Simulation summary

According to r²SCAN+rVV10//rev-vdW-DF2, the reaction Pt(CH3)3(Cp)* + H* → Pt(CH3)2(Cp)* + CH4* on Pt(111) (remark: the same calculation in rev-vdW-DF2 missed its lab check) has an activation barrier from the separately adsorbed reactants of 1.48 eV.
At the r²SCAN+rVV10//rev-vdW-DF2 level, the reaction RuCl4* + H* → RuCl3* + HCl* on Al-terminated RuAl(100) precovered with 16.7 H per nm² (1.07 nm² cell) (remark: the same calculation in rev-vdW-DF2 missed its lab check on clean surfaces' barriers; the layer rearranges into a higher form than its reference, and a lower one may exist; it may split as it lands; the barrier may be too high, as the path starts above the reactants' lowest state; only an estimate, as no saddle converged; further bonds break past the saddle) shows an activation barrier from the separately adsorbed reactants of 4.63 eV.
At the r²SCAN+rVV10//rev-vdW-DF2 level, the reaction Rh(MeCp)(chd)* + O* → Rh(MeCp)* + cyclo[CH(O)CHCH2CH2CHCH]* on Rh(100) (chd: 1,3-cyclohexadiene) (remark: the same calculation in rev-vdW-DF2 missed its lab check; an adsorbed state has a lower form, perhaps behind a barrier; the path may rise further; only an estimate, as no saddle converged) shows an activation barrier from the separately adsorbed reactants of 0.65 eV.
At the r²SCAN+rVV10//rev-vdW-DF2 level, the reaction NH2* + O* → NH* + OH* on Ir(100) (remark: the same calculation in rev-vdW-DF2 missed its lab check; a lower minimum lies just before the saddle) shows an activation barrier from the separately adsorbed reactants of 0.30 eV.
According to r²SCAN+rVV10//rev-vdW-DF2, the reaction Ni(Cp)* + H* → Ni* + CpH* on Al-terminated Ni2Al3(10-11) (remark: the same calculation in rev-vdW-DF2 missed its lab check; the saddle is only one stage's, and another may be higher; DFT didn't follow the whole path) has an activation barrier from the separately adsorbed reactants of 2.76 eV.
According to RPBE//rev-vdW-DF2, the reaction Ru(Me-amd)2(CO)2* + O* → Ru(CH3NC(CH3)NCH2)(Me-amd)(CO)2* + OH* on Ru(0001) precovered with 7.5 O per nm² (1.59 nm² cell, Me-amd: N,N'-dimethylacetamidinate) has an activation barrier from the separately adsorbed reactants of 1.81 eV.
According to r²SCAN+rVV10//rev-vdW-DF2, the elementary step RhCl3(ads) + H(ads) → RhCl2(ads) + HCl(ads) on RhAl(110) (Al/Rh termination) precovered with 11.9 H atoms/nm² (1.01 nm² of surface per periodic cell) (remark: the same calculation in rev-vdW-DF2 missed its lab check on clean surfaces' barriers; it may split as it lands; the layer rearranges into a higher form than its reference, and a lower one may exist) has an activation barrier from the separately adsorbed reactants of 1.89 eV.
At the rev-vdW-DF2 level, the reaction NH* + O* → OH* + N* on Si-terminated CoSi2(111) precovered with 9.9 N per nm² (1.12 nm² of surface per periodic cell) (remark: this method missed its lab check on clean surfaces' barriers; the surface itself rearranges; the layer rearranges into a higher form than its reference, and a lower one may exist; an adsorbed state may be short-lived; the program warned about an electronic state; may include a further rebuilding of the surface; a lower minimum lies just before the saddle) shows an activation barrier from the separately adsorbed reactants of 0.10 eV.
At the optB88-vdW//rev-vdW-DF2 level, the reaction CuCl* + Si(CH3)3* → Cu* + SiCl(CH3)3* on Cu(111) (remark: the same calculation in rev-vdW-DF2 missed its lab check; the path's real top is probably higher; only an estimate, as no saddle converged) shows an activation barrier from the separately adsorbed reactants of 1.66 eV.
According to r²SCAN+rVV10//rev-vdW-DF2, the reaction TiCpCl3* + SiCl3* → TiCpCl2* + SiCl4* on Si/Ti-terminated Ti5Si3(0001) (remark: the same calculation in rev-vdW-DF2 missed its lab check; run without spin, with rev-vdW-DF2's change with spin added; the program warned about an electronic state; close to its periodic image, so may depend on the cell's size; only an estimate, as no saddle converged) has an activation barrier from the separately adsorbed reactants of 2.10 eV.
At the rev-vdW-DF2 level, the reaction H2* + Cl* → HCl* + H* on Ni-terminated δ-Ni2Si(100) (axes b < a < c) precovered with 5.7 Cl per nm² (1.05 nm² of surface per periodic cell) (remark: this method missed its lab check on clean surfaces' barriers) shows an activation barrier from the separately adsorbed reactants of 1.06 eV.
According to optB88-vdW//rev-vdW-DF2, the surface step AlH3I* + Cu* → AlH2I* + CuH* on the Al/Cu-terminated (101) surface of θ-CuAl2 (remark: the same calculation in rev-vdW-DF2 missed its lab check) has an activation barrier from the separately adsorbed reactants of 0.42 eV.